Computed values

With r2SCAN, we obtain for pyrite platinum pernitride an electron-phonon coupling λ with 0.1 holes per atom in r2SCAN of 0.42, a logarithmic mean energy of the phonons that couple with 0.1 holes per atom in r2SCAN of 58.4 meV, a superconducting temperature by anisotropic theory with 0.1 holes per atom in r2SCAN of 3.5 K and a superconducting temperature with 0.1 holes per atom in r2SCAN of 3.0 K.
Calculations on a cubic Y3Te4(110) slab in Pm-3m, cubic with r²SCAN+rVV10 yield a work function of 3.5 eV.
Calculations on Cs2Mg8Te9 in Pm-3m with r²SCAN+rVV10 yield a magnetic moment of 0.0 μB per atom.
Calculations on Np2Fe3Co in P63/mmc with r2SCAN yield a largest atomic moment of 3.72 μB, a magnetisation of 0.02 T, a size of the spin polarisation at Fermi level of 60 % and a lead of parallel spins over the best other order of -207 meV per magnetic atom.